Calculated properties

Fe solute in Ir [Fm-3m] was studied in RPBE on r2SCAN geometries (remark: the same calculation in r2SCAN missed its lab check on differences between solutes), where its Q_vac (equilibrium, from the most stable site) equals 3.78 eV.
Within RPBE on r2SCAN geometries, Ag solute in Mo [Im-3m] (remark: the same calculation in r2SCAN missed its lab check on differences between solutes) is found to have a Q_vac (equilibrium, from the most stable site) of 3.48 eV.
Within r2SCAN meta-GGA, dissolved Ru in W [Pm-3n] (remark: this method missed its lab check on differences between solutes) is found to have a Q_vac (equilibrium, from the most stable site) of 6.78 eV.
Within PBEsol on r2SCAN geometries, Al solute in Cu [Fm-3m] (remark: the same calculation in r2SCAN missed its lab check on differences between solutes) is found to have a Q_vac (equilibrium, from the most stable site) of 1.95 eV.
Si solute in Os [P63/mmc] was studied in RPBE on r2SCAN geometries (remark: the same calculation in r2SCAN missed its lab check on differences between solutes), where its Q_vac (equilibrium, from the most stable site) equals 4.99 eV.